DFT results

We ran r2SCAN on HSE06 geometries on a complex of a zirconium-on-aluminum substitution and a carbon-on-nitrogen substitution (ZrAl–CN) in wurtzite AlN (charge -1, spin 1/2, about Cs symmetry, nucleus: Al with 4 N at 1.84 to 1.90 Å, 3.22 Å from the atom with the most spin, mean of 2 alike) and found that its quadrupole coupling constant C<sub>Q</sub>(²⁷Al) is -2.76 MHz and its atomic spin population (Voronoi partitioning) is 0.013 electrons.

We ran DD-PBE0 on HSE06 geometries on a complex of a zinc-on-aluminum substitution and a fluorine-on-oxygen substitution (ZnAl–FO) in corundum (Al<sub>2</sub>O<sub>3</sub>) (charge -1, spin 1/2, about C1 symmetry, nucleus: Al with 5 O at 1.81 to 2.02 Å and 1 F at 2.10 Å, 2.84 Å from the atom with the most spin) (remark: this charge is never the stable one) and found that its quadrupole coupling constant C<sub>Q</sub>(²⁷Al) is -6.02 MHz and its atomic spin population (Voronoi partitioning) is 0.034 electrons.